Computed values

DD-RSH-CAM predicts that a Ba_As center in monoclinic arsenic selenide (P2₁/c, no. 14) (on the 4e site with 3 Se neighbours at a mean 2.42 Å) has a shortest Ba–Se separation, defect charge +1 of 3.17 Å, a distance of the Ba atom from the lattice site, charge +1 of 1.05 Å, a shortest Ba–Se separation, defect charge -1 of 3.10 Å and a distance of the Ba atom from the lattice site, charge -1 of 0.83 Å.

r²SCAN predicts that a Ba_Zn center in zinc-blende ZnSe (F4̄3m, no. 216) has a shortest Ba–Se separation, defect charge +1 of 2.91 Å and a distance of the Ba atom from the lattice site, charge +1 of 1.00 Å.